Simulation summary

HSE06 predicts that Ti on Mg's site next to a vacancy of Mg in MgO (Fm-3m) (charge -2, spin 1, about C2v symmetry, nucleus: O with 4 Mg at 1.98 to 2.06 Å and 1 Ti at 2.09 Å, 2.09 Å from the atom with the most spin, mean of 2 alike) has a ¹⁷O A-tensor eigenvalue of smallest magnitude of -2.54 MHz, a ¹⁷O HFC principal value Aii (second largest in magnitude) of 3.80 MHz, a largest-magnitude principal value of the ¹⁷O hyperfine tensor of 4.77 MHz and a core-polarisation term of the isotropic ¹⁷O HFCC of 0.61 MHz.

rev-vdW-DF2 gives an ordered monolayer of the sulfonic acid C4H10O3S (R-SO3H → RSO3* + ½ H2, R = butyl) on bare (110)-oriented tantalum surface (3.72 molecules per nm², 2 per cell) a number of gauche dihedrals in the tail chains of 0 per cell, a ⟨N_bonds⟩ (molecule–surface) of 3 per molecule and an average length of the bonds between the molecule's oxygen and surface tantalum of 2.26 Å.

DD-r2SCAN gives a vanadium-for-germanium substitution in argutite (GeO2) (in its lowest form at each charge) (remark: not checked against measurements) a relaxation volume ΔV_rel of the 0 charge state of 1.5 Å³.

r2SCAN predicts that ZnO in the NaCl (B1) structure with 8.33% lanthanum on the metal sites and compensating metal vacancies on 4.17% of them (stress-free, one quasi-random Zn42La4O48 cell) (remark: the same calculation in r2SCAN+rVV10 missed its lab check) has a relative energy with respect to the wurtzite phase of 169.9 meV per formula unit.

r2SCAN gives P at the coincidence interface of Ir(111) with β-Si3N4(0001) (one solute atom per 1.60 nm², matched at 25:3 surface cells, rotated by 30°, Si3N4 strained by 3.2% and 3.2%) (remark: not checked against measurements; an idealized interface, with no sites tried inside the Si3N4; the fracture surfaces are metastable; includes a transfer of charge that parted faces wouldn't have) a free-surface segregation energy of a solute from a substitutional site in bulk Ir to the Si3N4 fracture surface (negative if bound) of -1.42 eV.

rev-vdW-DF2 predicts that H loss from Si3H8* to give SiH3SiHSiH3* and H* on the Si-terminated (10-12) facet of TaSi2 already carrying 15.7 F adatoms per nm² (1.53 nm² cell) (remark: this method missed its lab check on clean surfaces' barriers; the layer has a lower arrangement that the search missed; the surface itself rearranges; counts from the reactant's rearranged layer; the top may be too high, as its layer is in a higher form than the reactant's; the search may have missed a lower arrangement of the layer; may include a further rebuilding of the surface) has an Ea,app (from the gas-phase reactant) of 0.85 eV.

rev-vdW-DF2 gives Rh(hfac)(CO)2 adsorbed on Rh(211) precovered with 10.1 H per nm² (1.78 nm² cell, hfac: hexafluoroacetylacetonate) a longest C-C bond length in the adsorbate of 1.53 Å and a longest C–F bond in the adsorbed species of 1.36 Å.

HSE06 gives a Ge3≡Ge• dangling bond near the GeO2/Ge(001) interface (0.9 Å into the Ge from interface 1, total charge 0, reaction: among the atoms of Ge• + NH3, a step that breaks Ge-Ge and N-H and forms Ge-H and Ge-N) (remark: one path at one site in one model; an end point may not be fully relaxed; may include a change elsewhere in the stack; not checked against measurements) an energy of the initial state with respect to the neutral dangling bond plus free NH3 of -0.22 eV.